r²SCAN gives an H on metal at interstitial H (charge -1) in amorphous InGaZnO4 of low density (5.24 g/cm³) (remark: such values missed their lab check, which had only other elements; a learned potential made the glass; some sites aren't minima in HSE06; some sites include a lasting rearrangement of the glass; most sites probably have a lower form) a size of the quadrupole coupling C_Q of ²H (mean over 32 sites) of 0.059 MHz, a size of the quadrupole coupling C_Q of ²H (lowest of 32 sites) of 0.028 MHz, a size of the quadrupole coupling C_Q of ²H (highest of 32 sites) of 0.087 MHz, a scatter (1σ) of the size of the quadrupole coupling C_Q of ²H (over 32 sites) of 0.015 MHz, a size of the quadrupole coupling C_Q of ²H (mean over the 6 sites where it's bonded to 1 Ga) of 0.072 MHz and a size of the quadrupole coupling C_Q of ²H (mean over the 5 sites where it's bonded to 1 In) of 0.052 MHz.
GGA-PBEsol predicts that antisite disorder in Al2Y in Fd-3m (long-range order parameter 0.01, where 1 is ordered and 0 random) (remark: the lattice partly rebuilt itself on relaxing; a cell changed shape, which a film might not allow) has a density of states at the Fermi level of 0.61 states/(eV atom) and an energy above the perfect crystal of 0.272 eV/atom.
LAK on r2SCAN geometries gives a Zn atom (bonded to 5 O; to 4 O without the defect; 3.53 Å from the defect) at interstitial H (charge -1; as a hydroxyl; nearest metals In at 2.4 Å, In at 2.5 Å, Ga at 2.6 Å, Zn at 2.7 Å and Zn at 2.8 Å) in In-Ga-Zn oxide (amorphous, 3:1:2 metal atomic ratio) (remark: such values missed their lab check; a learned potential made the glass; metals trap two of the electrons, and in HSE06 such forms are almost never as stable as charge +1) a quadrupole coupling C_Q of ⁶⁷Zn of 9.5 MHz.
r²SCAN predicts that the barium palladium silicide BaPdSi in P2_13 (r2SCAN-optimized geometry) has a mean Fermi velocity of 4.73 ×10⁵ m/s.
r2SCAN+rVV10 gives the reaction NH3(g) → N(surface) + 3/2 H2(g) on initially bare Mo(110), after adsorbing 10.7 N per nm² (0.84 nm² cell) (remark: this method missed its lab check; a rebuilt layer, which a real surface needn't reach) a mean reaction energy (from zero up to this coverage) of -0.63 eV.
PBE0-D3(BJ)//ωB97X-D3(BJ) predicts that the gas-phase dissociation AlH3(SMe2) → AlH2(SMe2) + H (remark: not checked against measurements) has a bond dissociation energy at 0 K of 3.44 eV.
PBE0-D3(BJ) on r2SCAN+rVV10 geometries gives the reaction Si-CH3 + HCl → Si-Cl + CH4 of one molecule with one Si-CH3 bond in carbon-doped oxide (SiCOH) with two CH3 for every three Si (amorphous Si27C18O45H54 model) (single typical site: bond length 1.84 Å, Si under attack with 3 O and 1 C neighbors, departing C with 3 H and 1 Si neighbors and angles to the bond of 107°, 112° and 113°) (remark: not checked against measurements; the glass is a bond-switching model) an energy of the molecule beside the bond before it reacts (relative to the free gas and the empty glass) of 0.02 eV.
r2SCAN+rVV10 gives AlCl3 on the pristine bixbyite Y2O3 (111) surface (molecular adsorbate, areal density 0.52 nm⁻²) (remark: at best metastable, as a reacted form is lower in r2SCAN+rVV10) a deformation energy of the surface of 0.69 eV, a deformation energy of the adsorbate of 1.03 eV, an interaction energy of the deformed adsorbate and surface of -5.81 eV, a nonlocal dispersion term of the adsorption energy of -0.34 eV, a zero-point energy change on adsorption of 0.04 eV and a highest harmonic wavenumber of the adsorbate of 780 cm-1.
r2SCAN+rVV10 predicts that the reaction Si2H6(g) → Si2H5* + H* (dissociative adsorption; Si2H5 goes to the Si rest atom and H to the Si adatom) at an adatom and the nearest rest atom (bare Si and bare Si) on adatom-reconstructed clean Si(111)-2×2 (slab model with a 1.54 nm² lateral cell) has a zero-point correction to the activation barrier (from the adsorbed state) of -0.08 eV, a zero-point correction to the transition-state energy (relative to the separated reactants) of -0.05 eV, a zero-point correction to the adsorption energy before reaction of 0.03 eV and a zero-point correction to the reaction energy (from the separated reactants to the product) of 0.05 eV.
LC-ωPBE-D3(BJ)/SMD//B3LYP-D4 gives the aqueous cleavage of the Si-O bond of SiF2-O in the ring SiF2O(SiH2O)2 (a cluster model of strained SiO2) by HF with H3O⁺ (reactants plus 3 explicit H2O, preformed etchant complex conc. 1 M, associative mechanism) (remark: this method missed its lab check; the change with temperature is unreliable) a log10 of the Eyring rate per bond in s⁻¹ (80 °C, 1 mol/L of preassociated etchant) of 1.5.
transition-state theory on HSE06-D3(BJ)//r2SCAN+rVV10 predicts that Mo(CO)6 adsorbed on a full inhibitor layer of butyltrihydroxysilane (bound by Si(nBu)(OH)3 + OH* → SiC4H11O3* + H2O; 3.6 per nm²), less one molecule per cell, on a-Al2O3 with an OH site density of 7.2 sites/nm² (1.11 nm² of surface per supercell) (remark: not checked against measurements; one patch of a glass that a learned potential made; the reference layer relaxed to a lower form; the slab has a lower form; with estimated vibrations) has a Arrhenius activation energy of molecular desorption (250 °C) of 0.66 eV, a log10 of the rate constant of molecular desorption in s⁻¹ (150 °C) of 8.5, a log10 of the rate constant of molecular desorption in s⁻¹ (250 °C) of 10.1 and a log10 of the rate constant of molecular desorption in s⁻¹ (350 °C) of 11.1.
PBE0-D3(BJ)//ωB97X-D3(BJ) predicts that the gas-phase dissociative electron attachment e⁻ + IrOCl2 → IrOCl + Cl⁻ (remark: not checked against measurements) has a thermochemical threshold energy at 0 K of -0.34 eV.
r²SCAN predicts that O vacancy with 2 added H atoms near the amorphous Al2O3/amorphous InGa3Zn2O8 interface (z = 2.6 Å into amorphous InGa3Zn2O8, with z = 0 at interface 1) (remark: one site in one model; the glass itself may hold the carrier; the passivant doesn't stay bonded at the defect; includes a wider rearrangement of the stack; an unsure charge correction; its depth differs with its charge; the same calculation in HSE06 missed its lab check) has a transition level above valence band of amorphous InGa3Zn2O8 (+4/+2) of 1.62 eV.
rev-vdW-DF2//r2SCAN+rVV10 gives MoO2Cl2 adsorbed on a full inhibitor layer of 1,2,4-triazole (bound by triazole + NH2* → C2H2N3* + NH3; 3.4 per nm²) on NH2/NH-terminated amorphous Si3N4 (4.3 NH2/nm², 4.3 NH/nm²) (1.16 nm² of surface per supercell) (remark: not checked against measurements; one patch of a glass that a learned potential made; the slab has a lower form) a molecular adsorption energy (negative if bound) of -1.09 eV.
r2SCAN+rVV10//rev-vdW-DF2 predicts that the bond-breaking step that turns adsorbed SiHI3 into adsorbed SiHI2 plus iodine adatom on Ni/Si-terminated NiSi(111) (remark: the same calculation in rev-vdW-DF2 missed its lab check; the saddle is mainly another motion than the bond's breaking; further bonds break past the saddle) has an activation barrier from the adsorbed reactant of 0.09 eV and an energy of the transition state relative to the gas-phase reactant of -0.73 eV.
r2SCAN with semicore states predicts that a Ga atom (bonded to 4 O at 1.83 to 1.87 Å) in amorphous In-Ga-Zn oxide (In:Ga:Zn = 1:2:1) (defect-free, quenched sample 1) (remark: such values missed their lab check; a learned potential made the glass) has a quadrupole coupling C_Q of ⁷¹Ga of 9.4 MHz.
HSE06 on r2SCAN geometries predicts that an In atom (bonded to 5 O and 1 H; to 6 O without the defect; 1.92 Å from the defect) at interstitial H (charge -1; as H on metal; nearest metals In at 1.9 Å, In at 1.9 Å, Ga at 2.7 Å, Zn at 3.0 Å and Zn at 3.0 Å) in In-Ga-Zn oxide (amorphous, 3:1:1 metal atomic ratio) (remark: such values missed their lab check, which had only other elements; a learned potential made the glass; usually not the lowest form at this charge; includes a lasting rearrangement of the glass) has a quadrupole coupling C_Q of ¹¹⁵In of -163 MHz.
LAK predicts that the vanadium aluminum germanide V2Al5Ge5 in Cmcm (r2SCAN-relaxed structure, a < c < b) has a product ρλ of resistivity and mean free path (constant mean free path, along a) of 39.0 ×10⁻¹⁶ Ω m², a product ρλ of resistivity and mean free path (constant mean free path, along b) of 27.6 ×10⁻¹⁶ Ω m², a product ρλ of resistivity and mean free path (constant mean free path, along c) of 24.9 ×10⁻¹⁶ Ω m² and a product ρλ of resistivity and mean free path (constant mean free path, from the conductivity's mean over directions) of 29.4 ×10⁻¹⁶ Ω m².
DD-PBE0 on HSE06 geometries predicts that N on O's site next to interstitial Cu in alpha-quartz SiO2 in P3221 (charge +2, spin 1, about C1 symmetry, nucleus: O with 2 Si at 1.68 Å and 1 Cu at 1.91 Å, 3.75 Å from the atom with the most spin) has an isotropic ¹⁷O hyperfine coupling a of -10.7 MHz, an axial ¹⁷O hyperfine coupling b (A∥ = a + 2b) of -3.33 MHz, a quadrupole coupling eQVzz/h of ¹⁷O of 5.05 MHz and a net spin on the atom (in its Voronoi cell) of 0.029 electrons.
harmonic transition-state theory on r2SCAN+rVV10//rev-vdW-DF2 predicts that the conversion of adsorbed Mo(NH2)Cl2 to adsorbed Mo(HCl)(NH)Cl on Mo/N-terminated β-Mo2N(001) (remark: the same calculation in rev-vdW-DF2 missed its lab check on barriers; only an estimate, as no saddle converged) has a log10 of the forward rate constant in s⁻¹ (200 °C) of -10.1, a log10 of the forward rate constant in s⁻¹ (300 °C) of -5.9, a log10 of the forward rate constant in s⁻¹ (400 °C) of -2.9 and a log10 of the backward rate constant in s⁻¹ (300 °C) of 8.3.
r²SCAN gives O on N's site in a stack of amorphous SiO2 between TiN(001) electrodes with 1.7 more O per nm² (site in the electrode's interface layer (interface 1), CN(Ti) = 5, 8.6×10¹³ cm⁻²) (remark: one site in one model; not checked against measurements) a formation energy at the electrode's Fermi level (against O2 molecules and N2 molecules) of -2.25 eV.
r2SCAN with HSE06 band edges predicts that the Ag interstitial (Ag_i) in 4H-SiC (dopant-favourable growth limit, μ_Ag − μ_Ag(elemental) = 0 eV) (remark: a lower state may be missing; not checked against measurements) has a formation energy with Fermi level at valence band top (charge +2) of 7.63 eV, a formation energy with Fermi level at valence band top (charge +1) of 8.21 eV and a formation energy with Fermi level in mid gap of 9.78 eV.
GGA-PBEsol gives the Ni_2 cluster on a 1T-SnS2 monolayer (lowest-energy isomer located, incl. any surface reaction) (remark: the same calculation in r2SCAN+rVV10 missed its lab check; an atom lies within the surface; it reacts with the surface, and a lower structure may well be missing) a binding energy per atom against isolated adatoms (positive if bound) of -0.14 eV, an energy per atom relative to the bulk metal of 0.36 eV and a binding energy per atom against free atoms (positive if bound) of 5.10 eV.
B2GP-PLYP-D3(BJ)//ωB97X-D3(BJ) predicts that dissociative electron attachment to gas-phase IrClBr2 yielding IrBr2⁻ + Cl (remark: not checked against measurements) has a thermochemical threshold energy at 0 K of -0.54 eV.
HSE06 on r2SCAN+rVV10 geometries predicts that vacancy-compensated Be-doped Pca2₁ ZrO2, Be on 6.25% of cation sites and vacancies on 3.12% of O sites (stress-free, single Zr30Be2O62 special quasirandom structure, collective polarization reversal through the Pbcm intermediate with oxygen crossing the cation planes) has a calculated band gap (at the transition state) of 4.88 eV.
r2SCAN-D4//ωB97X-D3(BJ) predicts that the gas-phase dissociative ionization e⁻ + InMe3(NMe3) → InMe3 + NMe3⁺ + 2 e⁻ (remark: not checked against measurements) has a thermochemical threshold energy at 0 K of 8.28 eV.
transition-state theory on rev-vdW-DF2//r2SCAN+rVV10 gives the reaction [C6H6N]* + AlMe3 → Me* + [C6H6N]AlMe2* (AlMe3 = trimethylaluminium) at a full inhibitor layer of aniline (bound by aniline → C6H6N* + ½ H2; 1.9 per nm²) on bare ruthenium(0001) (cell footprint 1.57 nm², gas pressure set to 10 Pa) (remark: not checked against measurements; a higher saddle may lie on the way; from a constrained structure, not a true saddle; the product can fall back, so it assumes a further step that takes 1 s; with estimated vibrations) a log10 of the net rate per site in s⁻¹, ignoring competing reactions (150 °C) of -2.4, a log10 of the net rate per site in s⁻¹, ignoring competing reactions (250 °C) of -3.1 and a log10 of the net rate per site in s⁻¹, ignoring competing reactions (350 °C) of -4.9.
HSE predicts that oxygen vacancy in amorphous In–Zn–O (In:Zn = 1:1) (mean over sites, Fermi level at the conduction band minimum, against ½O2) (remark: a learned potential made the glass; not checked against measurements) has a formation energy (charge +2) of 2.55 eV.
r²SCAN predicts that diffusion of interstitial Al in Ti3SiC2 in P6_3/mmc (remark: not checked against measurements; a lower, disordered structure isn't counted) has a migration barrier (within the (001) plane) of 0.11 eV, a upper bound on the migration barrier (in all three dimensions) of 7.99 eV and a solution energy at the highest saddle (against bulk Al) of 1.54 eV.
HSE06-D3//r2SCAN+rVV10 predicts that AlMe3 adsorbed on hydroxylated tetragonal SrTiO3(001), SrO-ended, with 3.3 OH that bridge two Sr and 3.3 lattice OH per nm² (molecular adsorbate, areal density 0.83 nm⁻²) (remark: not checked against measurements; the real surface's reconstruction is left out; the surface is metastable, as it has a lower form; a bond of the surface opens) has an adsorption energy (against half a free Al2Me6 molecule) of -2.21 eV.
r2SCAN+rVV10 gives the band of the Mo-N stretch of N bonded to two Al and Mo (one mode per cell) at the reacting site after the step MoO2Cl2 → MoO2Cl* + Cl* on bare AlN(10-10) (computational cell 0.9 nm² in area) (remark: not checked against measurements; the product may have lower forms) an infrared intensity (per cell, field normal to the surface) of 160 km/mol.
LAK + Boltzmann transport with a constant mean free path gives the rhodium lead selenide Rh3Pb2Se2 in R-3m (r2SCAN-optimized geometry) (remark: the same calculation in r2SCAN missed its lab check; the mean Hall coefficient's sign depends on the scattering that is assumed) an ordinary weak-field Hall coefficient at 295 K (negative if electron-like) (field along a) of 2.96 ×10⁻¹⁰ m³/C, an ordinary weak-field Hall coefficient at 295 K (negative if electron-like) (field along c) of 2.59 ×10⁻¹⁰ m³/C and an ordinary weak-field Hall coefficient at 295 K (negative if electron-like) (averaged over directions) of 2.83 ×10⁻¹⁰ m³/C.